Calculated properties

r²SCAN+rVV10//rev-vdW-DF2 predicts that the loss of one O atom from adsorbed HCO to the Mo(110) surface, leaving CH* and O*, at an oxygen precoverage of 10.7 atoms per nm² (slab area 1.12 × 10⁻¹⁴ cm² per cell) (remark: not checked against measurements; the layer has a lower arrangement that the search missed) has a reaction energy for separately adsorbed reactants and products of -1.44 eV.
DD-RSH-CAM gives an Asᵢ center in aluminum antimonide (space group F4̄3m) (remark: a lower state may be missing; a charge may not be stable; this method missed its lab check on levels) a zero-phonon line for electron capture in charge state 0 of 1.07 eV, a d_FC (electron capture, initial charge state 0) of 0.16 eV, a mean energy of the phonons coupled to electron capture by a center of charge 0 of 32 meV, a S (Huang–Rhys, lower bound) for e⁻ capture at q = 0 of 5.0, a classical barrier for nonradiative electron capture in the 0 charge state of 1.30 eV and a peak photon energy emitted if electron capture by the 0 charge state is radiative of 0.91 eV.
ωB97M-V/SMD//B3LYP-D4 with no outer waters gives the [Cu(C₂O₄)(H₂O)₄] species in an aqueous medium (octahedral, doublet, ligand bound by 2 carboxyl O; ligand, in any protonation state: oxalate) a WBI_min(Cu–O_carboxyl) of 0.23, a largest copper–carboxyl oxygen Wiberg bond order of 0.24, a smallest Cu–O(water) Wiberg bond index (WBI) of 0.06 and a highest Wiberg bond index (WBI) between Cu and a coordinated water molecule of 0.15.
DD-PBE0 on HSE06 geometries gives the (Siᵢ + Sb_Si) complex in diamond cubic silicon (charge 0, spin 1/2, about Cs symmetry, nucleus: Si with 4 Si at 2.35 to 2.41 Å, 3.21 Å from the atom with the most spin, mean of 2 alike) (remark: the isotropic part lacks core polarization) an isotropic hyperfine interaction with the ²⁹Si nucleus of -74.9 MHz and a ²⁹Si anisotropic HFCC A_aniso (A∥ = A_iso + 2A_aniso) of -1.77 MHz.
r²SCAN+rVV10 predicts that the reaction HfCl4 → HfCl4* (between the inhibitors) at a full inhibitor layer of (dimethylamino)trimethylsilane (bound by SiMe3(NMe2) → SiC5H14N* + ½ H2; 2.0 per nm²) on clean tungsten (110) surface (1.48 nm² of surface per supercell) (remark: not checked against measurements; the inhibitors move aside, over an unknown barrier; the top may be a constrained point on the way into the layer) has an apparent barrier (transition state vs. separated reactants) of -0.16 eV and a barrier height measured from the adsorbed state of 0.24 eV.
transition-state theory on ωB97M-V//r²SCAN+rVV10 (no better than guessing on published processes) predicts that the initial uptake of SiCl4 with no inhibitor on Si(100)-(2×1) surface with two H per dimer (one on each atom) versus an amorphous SiO₂ surface with 4.1 OH sites per nm² (p_precursor = 10 Pa) (remark: r2SCAN+rVV10 missed its lab check on sticking probabilities; first steps on ideal surfaces, not a film's selectivity; one patch of a glass that a learned potential made; the limits are for a further step that takes 1 s or no time; the reference surface relaxed to a lower form; the slab has a lower form; this approach missed its lab check on selectivity; uptake on H-terminated Si may be too high) has a lower bound for the base-10 logarithm of the ratio of uptake rates on H-passivated Si versus SiO₂ at 400 °C of -8.4, a lower bound for the base-10 logarithm of the ratio of uptake rates on H-passivated Si versus SiO₂ at 500 °C of -7.2, a lower bound for the base-10 logarithm of the ratio of uptake rates on H-passivated Si versus SiO₂ at 600 °C of -6.2, an upper limit of the log10 uptake rate ratio, H-terminated Si vs. SiO₂, at 400 °C of -5.5, an upper limit of the log10 uptake rate ratio, H-terminated Si vs. SiO₂, at 500 °C of -4.7 and an upper limit of the log10 uptake rate ratio, H-terminated Si vs. SiO₂, at 600 °C of -4.1.
HSE06-D3(BJ)//r²SCAN+rVV10 predicts that the reaction MoOF3* + H2 → MoHOF2* + HF on amorphous TiO2 with 4.1 OH per nm², carrying the product of O-H* + MoOF4 → O-MoOF3* + HF (1.46 nm² cell) (remark: not checked against measurements; one patch of a glass that a learned potential made) has an apparent barrier (transition state vs. separated reactants) of 1.17 eV, an energy change of reaction from isolated reactants to adsorbed products of 0.55 eV, a ΔE, separated reactants → separated products of 1.07 eV and a product desorption energy of 0.52 eV.
GGA-PBEsol predicts that Cl at the coincidence interface of Cu(111) with Ti(0001) (one solute atom per 0.66 nm², matched at 4:3 surface cells, rotated by 30°, Ti strained by -0.6% and -0.6%) (remark: the same calculation in r2SCAN missed its lab check; an idealized interface, with no sites tried inside the Ti; a lower, rearranged form isn't counted; the conductor would break within itself first) has a Rice-Wang ΔW_sep per solute, solute retained on the cleaved Cu surface (< 0 embrittling) of -2.24 eV.
harmonic transition-state theory on r²SCAN+rVV10//rev-vdW-DF2 gives the breakup of surface-bound SiHCH₃ into surface-bound SiCH₃ and H fragments on (021)-oriented, Si-terminated C49 TiSi₂ (crystal axes chosen so that a < c < b) (remark: the same calculation in rev-vdW-DF2 missed its lab check on barriers) a log₁₀ of the forward rate constant k_f (s⁻¹) at 200 °C of 10.2, a log₁₀ of the forward rate constant k_f (s⁻¹) at 300 °C of 10.9, a log₁₀ of the forward rate constant k_f (s⁻¹) at 400 °C of 11.3 and a log₁₀(k_−1/s⁻¹), reverse step, per site with θ = 1 for each reacting adsorbate, T = 300 °C of 6.5.
DD-r²SCAN + one-dimensional multiphonon theory with HSE06 coupling predicts that the (Hᵢ + Fᵢ) complex in baddeleyite-type hafnia (spin magnetic moments of 1 and 0 μB in charge states +1 and 0, respectively) (remark: the host also self-traps holes; from an extrapolated curve; near or past the s-wave limit, so it only shows fast capture; such values missed their lab check badly, and real capture can be far faster) has a direct MPE hole capture cross section at 300 K (initial charge 0) of 2e-14 cm².
a collision-limit estimate on PBE0-D3(BJ) with Lindemann falloff predicts that the gas-phase reaction CH3CHNCH3 → CH3CHN + CH3 (remark: not checked against measurements) has a lg(k_upper / s⁻¹) at 300 °C, 100 Pa of N₂ of -9.2.
r²SCAN ΔSCF gives an O atom (neighbours Ga at 1.86 Å (which has 5 O), In at 2.24 Å (5 O), In at 2.26 Å (5 O), In at 2.36 Å (6 O); 2.53 Å from the defect) at an O vacancy holding one H (charge +1; as H on metal; the missing O was bonded to 1 In and 2 Ga; nearest metals Ga at 1.9 Å, In at 2.0 Å, Ga at 2.9 Å, In at 3.1 Å and Zn at 3.3 Å) in amorphous In-Ga-Zn oxide (In:Ga:Zn = 1:2:1) (remark: not checked against measurements; a learned potential made the glass; includes a lasting rearrangement of the glass; without the cell's charged background, about 0.2 eV higher per unit of positive charge) an O 1s XPS binding energy shift vs. the mean over O atoms in the defect-free film of -0.14 eV.